{"compound": "CaCd₃O₄", "space_group": "Cmmm", "method": "r²SCAN", "ΘD (elastic) [K]": 407.2}
{"compound": "Ti3Cu2AgS8", "space_group": "R-3m", "method": "HSE06", "electronic DOS in a window of about ±0.4 eV centered on the Fermi energy [states/eV per atom]": 0.243}
{"compound": "Ti2Ru2CoCuAl2", "space_group": "P-4m2", "system": "P-4m2 order with 33% unlike pairs", "method": "r²SCAN", "cell volume per atom [Å³/atom]": 13.3}
{"compound": "RhSi₂", "space_group": "Fm-3m", "method": "LDA", "electronic DOS in a window of about ±0.2 eV centered on the Fermi energy [states/eV per atom]": 0.327, "mean Fermi velocity ⟨vF⟩ [10⁵ m/s]": 8.247}
{"compound": "carbonyl sulfide (COS)", "space_group": "R3m", "method": "LC-ωPBE", "theoretical E_gap [eV]": 11.73}
{"compound": "Cd2ZnSe2Te", "space_group": "I-4m2", "method": "Stillinger-Weber (force field)", "lowest zone-center optical phonon frequency (negative if imaginary) [cm^-1]": 69.59}
{"compound": "Ta₂Mn₂CSi₂", "space_group": "I4/mmm", "method": "GGA-PBEsol", "enthalpy of formation [eV/atom]": -0.46}
{"compound": "hcp aluminum", "space_group": "P6₃/mmc", "system": "strained +3.6% in shear between [0001] and [11-20]", "method": "HSEsol", "electronic DOS in a window of about ±0.2 eV centered on the Fermi energy [states/eV per atom]": 0.357, "mean Fermi velocity ⟨vF⟩ [10⁵ m/s]": 16.34}